* V$_8$Al$_3$ (space group C2/m): r2SCAN meta-GGA minimum optical phonon frequency at q = 0 38 cm⁻¹, maximum zone-center phonon frequency without the nonanalytic correction 328 cm⁻¹
* Ag$_2$MgSiSe$_4$ (space group I$\bar{4}$): r2SCAN+rVV10 minimum optical phonon frequency at q = 0 15 cm⁻¹, top of the phonon spectrum at Γ with the LO–TO correction applied 424 cm⁻¹
* BaBi2O6 (space group P-31m): r2SCAN+rVV10 minimum optical phonon frequency at q = 0 89 cm⁻¹, top of the phonon spectrum at Γ with the LO–TO correction applied 579 cm⁻¹
* Ni$_4$Zn (space group I4/m): r2SCAN meta-GGA minimum optical phonon frequency at q = 0 185 cm⁻¹, maximum zone-center phonon frequency without the nonanalytic correction 268 cm⁻¹
* Ba$_2$GeS$_4$ (space group Pnma): r2SCAN+rVV10 minimum optical phonon frequency at q = 0 26 cm⁻¹, top of the phonon spectrum at Γ with the LO–TO correction applied 441 cm⁻¹